DFT results

Calculations on H_i in aluminium nitride (AlN) (ground-state structure at each charge state q) with r2SCAN (remark: not checked against measurements) yield a relaxation volume for q = -1, EF at the VBM of 3.9 Å^3, a relaxation volume at charge -1, Fermi level at the bottom of the conduction band of -2.8 Å^3, a strain derivative of the defect formation energy, dE_f/dε, for biaxial tension in the (001) plane, q = -1, EF at the VBM of -120 meV/% and a ∂E_form/∂ε for [100] uniaxial loading with free lateral relaxation, tensile strain positive, charge -1, Fermi energy at the VBM of -43 meV/%. Calculations on N on Se's site in monoclinic As2Se3 (P21/c) (on the 4e site with 2 As neighbours at a mean 2.41 Å) with DD-RSH-CAM yield a nearest-neighbor N-As distance (charge state +1) of 1.88 Å, a N off-site displacement, q = +1 of 1.15 Å, a nearest-neighbor N-As distance (charge state -1) of 1.75 Å and a N off-site displacement, q = -1 of 0.55 Å. With ωB97M-V//r²SCAN+rVV10 with a CCSD(T) cluster correction, we obtain for the reaction PH2* → PH* + H* (decomposition of an adsorbed fragment; the group's H moves to a surface Si atom that is two bonds from its site) at two neighbouring top atoms (Si-PH2 and bare Si) on otherwise hydrogen-covered 4H-SiC(0001) (lateral cell area of 0.98 nm²) (remark: r2SCAN+rVV10 missed its lab check on barriers) an activation energy Ea of 0.53 eV and a reverse activation energy of 0.94 eV. With PBE0-D3(BJ)//ωB97X-D3(BJ), we obtain for the gas-phase ion-pair formation e⁻ + nHexNH2 → CH3CH2CH2CH2CH2CH2NH⁺ (rearranged) + H⁻ + e⁻ (parent molecule: hexylamine) (remark: not checked against measurements) a thermodynamic threshold (T = 0 K) of 8.63 eV. Calculations on HfO2:(Sc,Ta) in the polar Pca2₁ phase, on 12.5% and 12.5% of cation sites respectively (cell and ions relaxed to zero stress, single Hf24Sc4Ta4O64 SQS cell, single-domain state, 1 along the long axis, 3 along P measured from the fluorite phase) with r²SCAN+rVV10 yield a clamped-ion e33 of 0.63 C/m2, an internal-strain term of e33 of -2.02 C/m2 and an elastic constant C33 without internal-strain relaxation of 455 GPa. Calculations on a nearest-neighbor As_Si–B_Si pair in elemental silicon (Si) (charge 0, C3v symmetry, local vibrational mode: the highest of 2, 2-fold degenerate) with HSE06 at r²SCAN's lattice yield a harmonic vibrational frequency (64-site supercell, single k-point) of 636 cm^-1. With rev-vdW-DF2//r²SCAN+rVV10, we obtain for the reaction O-H* + O-HfCl3* → (O)2HfCl2* + HCl (later ligand exchange; following O-H* + HfCl4 → O-HfCl3* + HCl; the grafted Hf is bonded to two O and one OH of the surface) on hydroxylated m-ZrO2(001) (7.5 bridging OH nm⁻²) (lateral cell area of 1.07 nm²) (remark: not checked against measurements) an energy of reaction to the separated products of 2.10 eV, an E_rxn to the isolated products, best site sampled of 1.38 eV, a ΔE(ads. products), pre-desorption reaction energy of 1.69 eV and an energy of desorption of the gaseous product of 0.41 eV. With DD-PBE0 on r²SCAN geometries, we obtain for an extra K atom in amorphous ZrSiO4 (Fermi level at mid-gap) (remark: not checked against measurements; a learned potential made the glass) a most stable charge state of 1 e. With DD-PBE0 on HSE06 geometries, we obtain for C_i in gallium(III) arsenide (GaAs) (charge 0, spin 1, about Cs symmetry, nucleus: Ga with 1 C at 1.97 Å and 3 As at 2.43 to 2.54 Å, 1.97 Å from the atom with the most spin, the higher in isotropic coupling's size of 2 such) (remark: the isotropic part lacks core polarization) a ⁶⁹Ga isotropic hyperfine coupling of 93.7 MHz and a Ga-69 dipolar hyperfine constant A_dip (A∥ = A_iso + 2A_dip) of 4.36 MHz. With HSE06 on r²SCAN geometries, we obtain for an O atom (neighbours Ga at 1.82 Å (which has 3 O), Zn at 1.91 Å (4 O), Zn at 1.92 Å (4 O); 2.76 Å from the defect) at an O vacancy (charge +1; the missing O was bonded to 2 Ga and 1 Zn; nearest metals Ga at 1.8 Å, Ga at 2.0 Å, Zn at 2.6 Å, Zn at 3.0 Å and Zn at 3.4 Å) in amorphous Ga-Zn-O with Ga:Zn = 1:5 (remark: not checked against measurements; a learned potential made the glass; this form is never the stable one in HSE06) an oxygen-17 isotropic hyperfine coupling (HFC) of -59.2 MHz, a ¹⁷O HFC tensor principal value of least magnitude of -44.8 MHz, a principal ¹⁷O hyperfine coupling constant of intermediate magnitude of -45.6 MHz and a largest-magnitude principal component of the oxygen-17 hyperfine interaction of -87.1 MHz. Calculations on an O atom (neighbours Zn at 1.87 Å (which has 3 O), In at 2.17 Å (6 O), In at 2.20 Å (5 O), In at 2.25 Å (5 O); 2.56 Å from the defect) at an O vacancy (charge +2; the missing O was bonded to 2 In, 1 Ga and 1 Zn; nearest metals In at 2.4 Å, In at 2.5 Å, Zn at 2.6 Å, Ga at 2.8 Å and Zn at 2.9 Å) in a-In–Ga–Zn–O with cation ratio In:Ga:Zn = 2:1:3 with r2SCAN (remark: not checked against measurements; a learned potential made the glass; without the cell's charged background, about 0.2 eV higher per unit of positive charge; with the core hole its sign may differ) yield an initial-state O 1s core-level shift (CLS) from the mean O binding energy in the defect-free film of 0.89 eV and an initial-state O 1s core-level binding energy shift relative to the same atom in the defect-free structure of 0.75 eV. Calculations on tetragonal (P42/nmc) HfO2 with Mg on 3.12% of the cation sites and compensating vacancies on 1.56% of the O sites (clamped to the polar phase's (111) plane at -2% biaxial strain, in its own lowest orientation, one quasi-random Hf31MgO63 cell) with r²SCAN+rVV10 (remark: not checked against measurements; the tetragonal cell is distorted, and is tetragonal only on average) yield an average high-frequency dielectric constant ε∞ of 4.67.